{"formula": "cubic Mg3ZnN", "sg": "Pm-3m", "xc": "SCAN", "calculated band-gap energy [eV]": 0.00}
{"formula": "tetragonal Zr2AuAg", "sg": "P4mm", "xc": "DFT (r2SCAN)", "phonon-induced electrical resistivity parallel to the basal plane at room temperature [micro-ohm cm]": 15.71, "e-ph resistivity at room temperature (I ∥ c) [micro-ohm cm]": 19.05, "dimensionless electron–phonon coupling λel-ph": 0.266, "electronic mean free path at room temperature [nm]": 8.752}
{"formula": "rhombohedral SrHfO3", "sg": "R-3", "case": "(0001) in-plane biaxial strain of +2%, no out-of-plane cell relaxation", "xc": "DFT (PBEsol)", "remark": "without LO-TO splitting", "highest Γ-point phonon frequency [1/cm]": 623}
{"formula": "orthorhombic B3NP2", "sg": "Imm2", "xc": "evGW@r²SCAN", "calculated band-gap energy [eV]": 1.75}